Calculated properties

When the etch step (*N)3Si(NH2) + HF(g) + HF(g) → (*N)3SiF + HF(g) + NH3(g) (HF replacing NH2, with a second HF as the proton's relay) on β-Si3N4(10-10) with 4.5 NH2 and 4.5 NH per nm² (1.32 nm² cell) is calculated with r2SCAN+rVV10 (remark: not checked against measurements; a proton is already shared or passed in the adsorbed state), the co-adsorption energy of the two reactant molecules (negative if bound) is -1.98 eV.